Calculated properties

1. ordered Cs0.75K0.25 in Fm-3m, no. 225: PET-OMAD-S (machine-learned potential) mixing energy relative to Cs and K in the Im-3m structure -1.643 meV/atom